| Formula | Symmetry | Case | Theory | Remark | Result | experiment |
|---|---|---|---|---|---|---|
| GaAlN2 | P3m1 | (11-20) surface, 7.9 Å film | HSE06@PBE | - | calculated band gap 3.4 eV | - |
| bismuth bromide | C2/m | Pb-on-Bi substitution, 1 out of 8 | rev-vdW-DF2 | doubtful: the moment doesn't fit the electron count, so bands are partly filled on this k-mesh | net spin moment of the cell 0.847 μB; largest spin moment on one atom 0.124 μB | - |
| GeSiTi₂ | C2/m | (100) facet, 4.4-Å-thick slab | GGA-PBE | - | mean distance to the nearest neighbour 2.634 Å; distance between the film's outermost nuclei 2.244 Å; shortest distance between two atoms 2.619 Å | - |
| EuPb₃Te₄ | Pm-3m | - | PBE0 | - | calculated widest gap near the Fermi level 1.772 eV; calculated gap between filled and empty levels 1.772 eV; largest spin moment on one atom 6.715 μB | - |
| ZB indium arsenide | - | (110) facet, 4.3-Å-thick slab | HSE | - | electron affinity 3.3 eV | electron affinity 4.9 eV (single crystal, (110) face, photoelectric threshold minus gap) |
| Cu3Au-type InLa₃ | - | (111) facet, 5.9-Å-thick slab | GGA-PBE | - | mean distance to the nearest neighbour 3.346 Å; distance between the film's outermost nuclei 2.845 Å; shortest distance between two atoms 3.346 Å | - |
| MoSe₄W | P-1 | Bi-on-Mo substitution, 1 out of 4 | r2SCAN+rVV10 | - | largest spin moment on one atom 0.383 μB | - |
| lacunar spinel GaMo₄S₈ | F-43m | (001) facet, 9.7-Å-thick slab | GGA-PBEsol | - | density of states within about 0.2 eV of the Fermi level 0.411 states/eV per atom; spin polarisation near the Fermi level -3.95 %; largest spin moment on one atom 0.115 μB | - |
| CuILi₂S₃Te | Cm | - | SevenNet-0 (machine-learned potential) | - | volume 24 Å³ per atom | - |
| MgZnSe2 | R3m | (11-20) surface, 4.0 Å film | r²SCAN | - | ionization energy 6.3 eV | - |
| AlN₄Sc₂Y | P1 | - | MACE-MPA-0 (machine-learned potential) | - | volume 12 Å³ per atom | - |
| AsBeLi | P4/nmm | Se-on-As substitution, 1 out of 8 | GGA-PBE | doubtful | substitution energy 0.5 eV | - |
| CoCu₂Ni | Pmmm | - | MACE-MPA-0 (machine-learned potential) | without LO-TO splitting | highest zone-center phonon 249 cm⁻¹ | - |
| B2 AuZn | Pm-3m | - | GGA-PBEsol | - | density of states within about 0.4 eV of the Fermi level 0.230 states/eV per atom | - |
| manganese antimonide | - | film, in (11-20) orientation,, ~8 Å thick | GGA-PBEsol | - | work function 4.4 eV | - |
| ZrPI | P3m1 | sheet, 2 layers | r2SCAN+rVV10 | - | hole mass (harmonic mean over directions) 0.398 m_e | - |
| CdMgS₂ | R3m | (11-20) facet, 8.1-Å-thick slab | HSE06@PBE | - | calculated smallest direct gap 3.362 eV | - |
| wurtzite InN | P63mc | (10-10) surface, 9.3 Å film | r²SCAN | - | ionization energy 5.2 eV | - |
| Mo₄SSe₇ | R3m | - | GFN1-xTB (tight binding) | doubtful: it relaxed to a cell whose proportions differ from the given one's by over 8% | calculated band gap 1.0 eV | - |
| PbSSeSn | R3m | (11-20) facet, 12.6-Å-thick slab | HSE | - | calculated band gap 1.6 eV | - |
| AuPtSn₈ | C222 | (100) facet, 9.7-Å-thick slab | WC | doubtful: it includes the strain energy of another functional's geometry | surface energy 0.8 J/m² | - |
| silicon ditelluride | - | In-on-Si substitution in a sheet, doped with 25% indium | GGA-PBE | doubtful | work function 5.0 eV | - |
| Ga6Al2PAs7 | P3m1 | Zn substituting for Ga (site 6 of 6), 1 in 18 | PBE+D3(BJ) | - | calculated widest gap near the Fermi level 0.668 eV; calculated gap between filled and empty levels 0.000 eV | - |
| Ge₂NiTi | Pmn2₁ | - | r²SCAN | - | volume 15 Å³ per atom | - |